Formula, System, Theory, Remark, Result
InGaZnO4 in a low-density amorphous state at 5.24 g/cm³, "Ga atom (neighbours O at 1.82, 1.83 and 1.92 Å; nearest metal Zn at 2.85 Å; 1.75 Å from the defect) with the most spin in its sphere at an O vacancy holding one H (charge 0; as H on metal; the missing O was bonded to 1 In, 1 Ga and 1 Zn; nearest metals In at 1.5 Å, Ga at 1.8 Å, Zn at 2.2 Å, Zn at 3.4 Å and Zn at 3.5 Å)", LAK on r2SCAN geometries, a learned potential made the glass; this form is never the stable one in HSE06, Ns↑ − Ns↓ in the atom's PAW sphere 0.075 electrons; p-projected spin density integrated over the atomic PAW sphere 0.082 electrons; d-projected spin population within the atomic PAW sphere 0.012 electrons
amorphous In-Ga-Zn oxide (In:Ga:Zn = 3:1:1), "O atom (neighbours Zn at 1.94 Å (which has 4 O), In at 2.13 Å (4 O), In at 2.13 Å (5 O); 3.48 Å from the defect) at an O vacancy holding one H (charge 0; as H on metal; the missing O was bonded to 2 In and 1 Zn; nearest metals In at 1.9 Å, Zn at 2.0 Å, In at 2.5 Å, Ga at 3.3 Å and In at 3.5 Å)", DFT (r2SCAN), a learned potential made the glass; it may ionize in a larger cell; this form is never the stable one in HSE06, Ns↑ − Ns↓ in the atom's PAW sphere 0.003 electrons; p-projected spin density integrated over the atomic PAW sphere 0.035 electrons
amorphous In-Ga-Zn oxide (In:Ga:Zn = 1:1:4), "Zn atom (neighbours O at 1.93, 1.96 and 2.01 Å; H at 1.75 Å; nearest metal Ga at 2.94 Å; 1.75 Å from the defect) at an O vacancy holding one H (charge 0; as H on metal; the missing O was bonded to 1 Ga and 2 Zn; nearest metals Ga at 1.9 Å, Zn at 2.0 Å, Zn at 2.3 Å, In at 2.8 Å and Zn at 3.5 Å)", LAK on r2SCAN geometries, a learned potential made the glass; it may ionize in a larger cell; this form is never the stable one in HSE06, Ns↑ − Ns↓ in the atom's PAW sphere 0.002 electrons; p-projected spin density integrated over the atomic PAW sphere 0.003 electrons; d-projected spin population within the atomic PAW sphere 0.002 electrons
non-crystalline In–Ga–Zn oxide with [In]:[Ga]:[Zn] = 3:2:1, "H atom (neighbours In at 1.89 Å (which has 4 O), In at 2.06 Å (5 O), In at 2.20 Å (5 O); nearest O at 2.48 and 2.66 Å) at an O vacancy holding one H (charge 0; as H on metal; the missing O was bonded to 4 In; nearest metals In at 2.1 Å, In at 2.1 Å, In at 2.1 Å, In at 2.6 Å and In at 2.9 Å)", DFT (r2SCAN), a learned potential made the glass; it may ionize in a larger cell; this form is never the stable one in HSE06, Ns↑ − Ns↓ in the atom's PAW sphere 0.006 electrons